Simulation summary

crystal & space group & case & functional & remark & result \\
\hline
ordered TlSbTe$_{0.25}$S$_{1.75}$ (100) & P1 & - & r²SCAN+rVV10 & - & specific surface energy 0.2 J/m^2 \\
Fe3Ni & P63/mmc & - & PBEsol & - & maximum atomic magnetic moment μ$_{max}$ 1.40 μB; saturation magnetization 0.00 T; abs((N_↑ − N_↓)/(N_↑ + N_↓)) at E$_F$ 0.00 %; magnetic energy difference ΔE = E$_{other}$ − E$_{FM}$ (lowest-energy other order) -34 meV per magnetic atom \\
KTlBr$_4$ (101) & Pnma & - & r²SCAN+rVV10 & - & specific surface energy 0.1 J/m^2 \\
Hf$_2$Mn$_3$Al (11$\bar{2}$3) & R$\bar{3}$m & - & r2SCAN & - & specific surface energy 2.1 J/m^2 \\
TlAuSe & Pmma & - & r2SCAN & - & net spin moment 0.0 μB per atom \\
CdGaBiSe & P3m1 & - & r²SCAN+D4 & - & atomic volume 30 A^3/atom \\
Mn$_3$Te$_4$ & P$\bar{4}$3m & double counting: fixed, bands: pbesol, kelvin: 600 & PBEsol+DMFT at 600 K with a fixed double counting & - & DMFT magnetic-ion character of the band-edge states (lesser of the two edge values, 0 if there is no gap or a broad band defines it) 0.00 %; mean persistent Mn moment (DMFT) 4.03 μB \\
Ga$_3$TiO$_6$ & R$\bar{3}$m & - & r²SCAN+U & the magnetic order is undecided & maximum atomic magnetic moment μ$_{max}$ 0.24 μB; saturation magnetization 0.03 T; abs((N_↑ − N_↓)/(N_↑ + N_↓)) at E$_F$ 67 %; magnetic energy difference ΔE = E$_{other}$ − E$_{FM}$ (lowest-energy other order) 0.0 meV per magnetic atom \\
YSn2TaN4 & P3m1 & - & r²SCAN+rVV10 & - & crystal density 7.62 g/cm3; decomposition energy (negative if stable) 182 meV atom⁻¹; atomization energy per atom 5.65 eV per atom; electronic DOS g(E$_F$) 0.26 per eV per atom \\
Mg$_2$(SO$_4$)S & P$\bar{1}$ & - & r²SCAN+rVV10 & - & crystal density 2.75 g/cm3; decomposition energy (negative if stable) 81 meV atom⁻¹; atomization energy per atom 4.66 eV per atom \\
Ca$_4$Y$_4$Mn$_2$Fe$_2$GaZr$_3$O$_{24}$ & Cc & - & r2SCAN & - & elastic shear modulus 88 GPa; elastic modulus 226 GPa \\
NiV$_2$O$_5$ & P$\bar{1}$ & - & r²SCAN+U & - & calculated lowest direct bandgap 1.22 eV \\